Computed values

NaLi₂Ni₂N₂ (#65) | r2SCAN+rVV10 | formation energy per atom: -0.3 eV atom⁻¹
RbTaCl₆ (#216) | r2SCAN+rVV10 | average volume per atom: 30 Å³/atom
BePdS₂ (#115) | DFT (r2SCAN) | formation energy per atom: -0.8 eV atom⁻¹
Li₃Sn (#225) | DFT-PBEsol | net magnetization: 0.0 μB/atom
CsPb₂Ta₃O₁₀ (#38), gap: HSE06, wavelength: 589, thickness: 500 | r2SCAN with independent particles and HSE06's gap, at 589 nm | real part of the refractive index at 589 nm (provided the direct gap exceeds the photon energy): 2.18 | birefringence at 589 nm (if below the direct band gap): 0.022
RbI₂Cl (#160) | DD-RSH-CAM with spin-orbit coupling | computed Eg^dir − Eg (DD-RSH-CAM): 0.40 eV
Cu₇Al₂Sn (#38) | DFT (r2SCAN) | average volume per atom: 13 Å³/atom
CuNbCl₆ (#1) | r2SCAN+D4 | average volume per atom: 24 Å³/atom